Simulation summary

1. Cd3Sc2SiO8 in Cm: DFT-LDA average Sc-site bond length (5 nearest neighbors) 2.006 Å
2. ScSb$_3$Se$_3$Te$_3$ in Cm, #8: PBE+D3(BJ) average Sc-site bond length (5 nearest neighbors) 2.779 Å